Computed values

bare Ru(0001) surface, C atom (in CH2; bonded to 2 H, and to 3 Ru of the surface) of the adsorbed product of the step Me* → CH2* + H* (earlier: Me is adsorbed alone), θ = 0.99 nm⁻² by PBEsol ΔSCF on r2SCAN+rVV10 geometries (remark: the product may have lower forms) -> C 1s binding energy (referenced to the Fermi level, calibrated to one measured line) 283.73 eV
P42/nmc tetragonal ZrO2 containing 37.5% tin on the metal sites, cell and ions relaxed to zero stress, single Zr20Sn12O64 SQS cell by r2SCAN+rVV10 -> effective coordination of Sn atoms 5.7, average bond length lav of Sn 2.061 angstrom, effective coordination of Zr atoms 6.1, average bond length lav of Zr 2.132 angstrom, effective coordination of O atoms 2.9, average bond length lav of O 2.104 angstrom
gas-phase reaction Mo(NtBu)2H(StBu) → Mo(NtBu)2 + tBuSH by transition-state theory on PBE0-D3(BJ) (remark: not checked against measurements; the saddle lies below the separated products; a ground state's spin is unsure; the products need a change of spin) -> log10 k_uni (s⁻¹) in the high-pressure limit at 200 °C -12.0, log10 k_uni (s⁻¹) in the high-pressure limit at 300 °C -6.3, log10 k_uni (s⁻¹) in the high-pressure limit at 400 °C -2.3
SiH4 adsorbed on amorphous Si3N4 with 4.3 NH2 and 4.3 NH per nm², non-dissociative adsorption, θ = 0.86 nm⁻² by ωB97M-V//r2SCAN+rVV10 (remark: not checked against measurements; one small patch, and a learned potential made the glass; the surface is metastable, as it has a lower form) -> energy of adsorption, negative when adsorption is favorable -0.42 eV
tetragonal ZrO2 [P4_2/nmc, no. 137], hydrogen interstitial (H(i)) by DD-RSH-CAM (remark: this method missed its lab check) -> ε(+/−) − Ev 4.77 eV, Ec − ε(+/−) 1.90 eV
single Ta dopant replacing a host atom 4.6 Å under the W(100) surface by BEEF-vdW on rescaled rev-vdW-DF2 geometries (remark: the same calculation in rev-vdW-DF2 missed its lab check on pure metals) -> E_sub (Ta replacing W, solid Ta and W as references) -0.27 eV
gas-phase formation of SiCl3N(CH3)2 and SiH3Cl from SiCl4 and SiH3N(CH3)2 via ligand exchange by ωB97M-V//ωB97X-D3(BJ) (remark: not checked against measurements) -> H(products) − H(reactants) at 298 K -31.7 kJ/mol, ΔGr at 1 bar and 100 °C -34.0 kJ/mol, ΔGr at 1 bar and 200 °C -34.1 kJ/mol, ΔGr at 1 bar and 300 °C -34.1 kJ/mol, ΔGr at 1 bar and 400 °C -34.0 kJ/mol
zincblende GaN with 50% In cation substitution, cell and ions relaxed to zero stress, single Ga24In24N48 SQS cell by HSE06 on r2SCAN+rVV10 geometries (remark: not checked against measurements) -> relative energy (wurtzite phase = 0) 19.1 meV per formula unit
diamond cubic Si [Fd-3m], Gd on Si's site, charge +1, Gd relaxed off the site, no free-carrier scattering, 1e20 defects/cm³ by r2SCAN + T-matrix and Boltzmann transport (remark: this method missed its lab check on dopants that give free carriers) -> mean inverse phonon lifetime at 1 THz from the defect mass difference alone 0.71 ns⁻¹, mean inverse phonon lifetime at 1.5 THz from the defect mass difference alone 5.6 ns⁻¹, mean inverse phonon lifetime at 2 THz from the defect mass difference alone 42 ns⁻¹, mean inverse phonon lifetime at 3 THz from the defect mass difference alone 260 ns⁻¹, mean inverse phonon lifetime at 4 THz from the defect mass difference alone 82 ns⁻¹, mean inverse phonon lifetime at 6 THz from the defect mass difference alone 69 ns⁻¹
the Σ85 (920)[001] symmetric tilt grain boundary in fcc Al by LAK + Landauer transport (remark: the same calculation in r2SCAN missed its lab check) -> area-normalized resistance 0.321 fΩ m², mean electron reflectance 31.4 %, Landauer G/A 0.9765 ×10¹⁵ S/m²
amorphous In-Ga-Zn oxide (In:Ga:Zn = 1:4:1), Ga atom (bonded to 4 O and 1 H; to 4 O without the defect; 1.55 Å from the defect) at an O vacancy holding two H (charge +2; as one H on metal and a hydroxyl; the missing O was bonded to 1 In and 2 Ga; nearest metals Ga at 1.6 Å, Ga at 2.0 Å, In at 2.6 Å, Ga at 3.2 Å and Ga at 3.3 Å) by r2SCAN meta-GGA (remark: not checked against measurements; a learned potential made the glass; without the cell's charged background, about 0.2 eV higher per unit of positive charge; with the core hole its sign may differ) -> initial-state Ga 1s core-level binding energy shift relative to the Ga average in the defect-free film 0.55 eV, Ga 1s binding energy shift without final-state effects, relative to the same atom in the absence of the defect 0.35 eV
bare Co(0001) surface, C atom (in C2H6Si; bonded to 3 H and Si; one of 2 alike) of the adsorbed product of the step SiMe3* → SiMe2* + Me* (earlier: SiMe3(NMe2) dissociates at its bond to NMe2), θ = 1.19 nm⁻² by r2SCAN+rVV10 (remark: the product may have lower forms) -> shortest C–H bond length 1.09 angstrom, longest C-H bond distance 1.10 angstrom, r(C-Si) 1.89 angstrom, height z (z = 0 at the top heavy atom of the adsorbate-free surface) 3.2 angstrom
In-Ga-Zn oxide (amorphous, 1:3:6 metal atomic ratio), O atom (bonded to 2 Ga and 1 Zn; 3.43 Å from the defect) at an O vacancy holding one H (charge +1; as H on metal; the missing O was bonded to 1 Ga and 3 Zn; nearest metals Zn at 1.7 Å, Zn at 1.9 Å, Zn at 2.2 Å, Ga at 2.9 Å and Zn at 2.9 Å) by r2SCAN meta-GGA (remark: not checked against measurements; a learned potential made the glass; without the cell's charged background, about 0.2 eV higher per unit of positive charge; with the core hole its sign may differ) -> initial-state O 1s core-level binding energy shift relative to the O average in the defect-free film -0.22 eV, O 1s binding energy shift without final-state effects, relative to the same atom in the absence of the defect 0.13 eV
amorphous SiO2 with 4.1 OH per nm², reaction O-H* + Hf(NMe2)4 → O-Hf(NMe2)3* + HNMe2 (Hf(NMe2)4 = tetrakis(dimethylamido)hafnium) at a full inhibitor layer of butylphosphonic acid (bound by BuPO3H2 + OH* → PC4H10O3* + H2O; 3.4 per nm²), 1.45 nm² cell, gas at 10 Pa by transition-state theory on optB88-vdW//r2SCAN+rVV10 (remark: not checked against measurements; from a constrained structure, not a true saddle; one patch of a glass that a learned potential made; the slab has a lower form; with estimated vibrations) -> log10(k/s⁻¹) from the adsorbed state at 250 °C -35.2
the reaction SiCl2N(C(CH3)(NCH3))(CH3)* → Me-amd* + SiCl2* on Co/Si-terminated CoSi(100), Me-amd: N,N'-dimethylacetamidinate by RPBE//rev-vdW-DF2 (remark: not checked against measurements) -> ΔrE for separately adsorbed species 0.03 eV
interstitial N segregated to the RhAl(110)/α-quartz SiO2(0001) interface with O termination of the SiO2, area per solute 1.25 nm², supercell with 10:6 surface cells, rotation angle 0°, in-plane strains in SiO2 of 0.9% and -1.1% by r2SCAN meta-GGA (remark: not checked against measurements; an idealized interface, with no sites tried inside the SiO2; the partner has distorted; the conductor would break within itself first; the fracture surfaces are metastable; the bare oxygen-rich face may have a lower form) -> E_seg,FS (interstitial site in bulk RhAl, solute on the RhAl fracture surface, negative if favourable) -3.41 eV
zinc-blende phase of Al0.75Sc0.25N in which zinc substitution for 12.5% of the cations is compensated by vacancies on 4.17% of the nitrogen sublattice, cell and ions relaxed to zero stress, single Al30Sc12Zn6N46 SQS cell by DFT (PBEsol) (remark: not checked against measurements) -> cell parameter a 4.528 angstrom
amorphous InZnO_x (In/Zn = 1/3), Zn atom (bonded to 4 O at 1.95 to 2.14 Å), defect-free, melt-quenched sample 1 by HSE06 on r2SCAN geometries (remark: such values missed their lab check; a learned potential made the glass) -> C_Q(⁶⁷Zn) 21.3 MHz
IrF3* → IrF2* + F* on Ir(111) by optB88-vdW//rev-vdW-DF2 (remark: this method puts whole depositions too far uphill) -> ΔrE for separately adsorbed species 0.26 eV
bare Ru(0001) vs. methylated a-SiO2 as a SiOCH model (2.8 nm⁻² Si-CH3, 1.4 nm⁻² OH), initial uptake of tricarbonyl(trimethylenemethane)ruthenium after the inhibitor butylamine (100 Pa; a layer with a one-molecule gap in each cell wherever it stays), p_precursor = 10 Pa by transition-state theory on rev-vdW-DF2//r2SCAN+rVV10 (no better than guessing on published processes) (remark: this method missed its lab check on sticking probabilities; first steps on ideal surfaces, not a film's selectivity; one patch of a glass that a learned potential made; the limits are for a further step that takes 1 s or no time; the slab may have a lower form; this approach missed its lab check on selectivity; uptake on Ru(0001) may be too high; uptake on SiOCH may be too low) -> log10 uptake-rate ratio, Ru(0001) over SiOCH, at 250 °C (lower bound) 9.9, log10 uptake-rate ratio, Ru(0001) over SiOCH, at 350 °C (lower bound) 9.0, upper bound on log10 of the uptake-rate ratio, Ru(0001) to SiOCH, at 250 °C 12.3, upper bound on log10 of the uptake-rate ratio, Ru(0001) to SiOCH, at 350 °C 13.1
TiO2 in the rutile structure with Ga on 2 of the Ti sites and 1 O site left vacant in 24 formula units, lowest arrangement found, stress-free, space group Amm2, the ideal rutile cell's axes a ≤ b, single domain at 0 K and fixed strain by DFT (PBEsol) (remark: the same calculation in r2SCAN+rVV10 missed its lab check; a very soft mode makes the permittivity uncertain along one axis; functionals disagree over twofold along one direction; its symmetry isn't settled; undoped rutile TiO2 comes out much too soft) -> lower bound on the mean static permittivity 430, static relative permittivity along the a axis 188, static permittivity in the b direction 188, lower bound on the static permittivity along c 950
the aqueous cleavage of the Si-N bond of Si(OH)2-NH in the ring Si(OH)2NH(SiH2NH)3 (a cluster model of silicon nitride) by water (helped by H3PO4), 3 further explicit waters, etchant at 1 mol/L, associative path by ωB97M-V/SMD//B3LYP-D4 (remark: this method missed its lab check; ωB97M-V's Si-N barriers are far below those from measured etch rates) -> Gibbs free energy barrier at 25 °C (largest rise from the reactants or any preceding minimum) 57.4 kJ/mol, log10 of the Eyring rate constant per bond (s⁻¹) at 25 °C and 1 M etchant 2.7, log10 k_Eyring (second order, per bond, k in L mol⁻¹ s⁻¹, dilute limit, 25 °C) 2.7
interstitial H near SiO2 on the (0001) and (000-1) faces of 4H-SiC, 1.6 Å into the amorphous SiO2 from interface 1, the Si face, (0001), of 4H-SiC against SiO2, bonded to 1 O at charge +1, bonded to 1 Si at charge -1, Fermi level at the VBM of 4H-SiC, against H2 molecules by HISS (remark: one site in one model; not checked against measurements) -> E_f (q = +1) -1.32 eV
AlSb, substitutional phosphorus on the aluminum site (PAl), μi = μi(pure element) for every species by HSE06 hybrid DFT (remark: not checked against measurements) -> ΔHf (EF = E_VBM + Eg/2) 2.35 eV, favored charge state for the Fermi level at the gap center 0.00 e, defect formation energy ΔHD,q (q = +2, EF = EV) 1.29 eV, defect formation energy ΔHD,q (q = +1, EF = EV) 1.62 eV, defect formation energy ΔHD,q (q = 0, EF = EV) 2.35 eV, defect formation energy ΔHD,q (q = -1, EF = EV) 3.95 eV
SiH2Cl2 adsorbed on bare hexagonal La2O3(0001), coverage 0.83 per nm², reacted: split into SiH2Cl (on La and O) and Cl (on La), 1 Si-Cl bond opened by RPBE-D3//r2SCAN+rVV10 (remark: not checked against measurements; other products may be lower) -> reactive adsorption energy from the gas (negative if exothermic) -1.84 eV
isolated neutral K–Ge diatomic system, head-on approach along the lowest potential curve found, at the stated c.m. energy by scalar-relativistic r2SCAN (remark: not checked against measurements) -> distance of closest approach at 1 eV 2.134 angstrom, distance of closest approach at 3 eV 1.932 angstrom, distance of closest approach at 10 eV 1.601 angstrom, distance of closest approach at 30 eV 1.312 angstrom, distance of closest approach at 100 eV 1.011 angstrom, distance of closest approach at 300 eV 0.745 angstrom
bare monoclinic WO3(001), etch step HF(g) → F (on 1 W) + H (on 1 O) (HF splitting its H-F bond, starting over W and O), 1.08 nm² cell by r2SCAN+rVV10 (remark: not checked against measurements) -> E_ads of the reactant prior to reaction (more negative = stronger binding) -0.86 eV, energy change from the separated reactants to the product -0.56 eV
rs-GaN with 4.17 cation% Ca and 2.08 cation% Nb, cell and ions relaxed to zero stress, single Ga45Ca2NbN48 SQS cell by r2SCAN+rVV10 (remark: this method missed its lab check) -> relative energy (wurtzite phase = 0) 768.8 meV per formula unit
cubic Au [Fm-3m, no. 225], unsupported 0.95-nm-thick nanosheet with (111) faces, made, 4-atomic-layer film with current flowing along [1-21] at 300 K by PBEsol on rescaled r2SCAN geometries (remark: not checked against measurements) -> ballistic electrical conductance per unit width with a rigid -0.2 eV shift of the Fermi level 10.5 G₀/nm, ballistic electrical conductance per unit width with a rigid -0.1 eV shift of the Fermi level 10.6 G₀/nm, ballistic electrical conductance per unit width with a rigid +0.1 eV shift of the Fermi level 10.8 G₀/nm, ballistic electrical conductance per unit width with a rigid +0.2 eV shift of the Fermi level 10.9 G₀/nm
an O vacancy near the interface of amorphous Al2O3 on amorphous InGaZn4O7, 1.9 Å into the amorphous Al2O3 from interface 1, total charge +2, reaction: H in the O vacancy + H on a nearby anion → the vacancy + H2 by HSE06 hybrid DFT (remark: one path at one site in one model; the reactants have a lower arrangement; not checked against measurements) -> activation barrier in the forward direction 0.61 eV, EFS − EIS 0.09 eV
gas-phase reaction HfF2Cl2 → HfF2Cl + Cl by a collision-limit estimate on ωB97M(2)//PBE0-D3(BJ) (remark: not checked against measurements) -> log10(k∞,max/s⁻¹) at 200 °C -38.8, log10(k∞,max/s⁻¹) at 300 °C -29.1, log10(k∞,max/s⁻¹) at 400 °C -22.3
Si-site-doped SiGe (F-43m) with 8.7×10²⁰ Ga atoms per cm³ (3.7% of that sublattice), chemically ordered alloy, periodic neutral impurities, r2SCAN lattice of the undoped host, spin-orbit coupling neglected by r2SCAN meta-GGA (remark: not checked against measurements) -> ΔE_VBM (doped minus undoped, host cores aligned) 0.146 eV, spectral weight retained by the valence band edge 93 %, projection of the VBM state onto Ga 5.0 %, host-core-aligned shift of the conduction band minimum (CBM) with doping 0.066 eV, spectral weight retained by the conduction band edge 98 %, Ga contribution to the conduction band minimum 1.3 %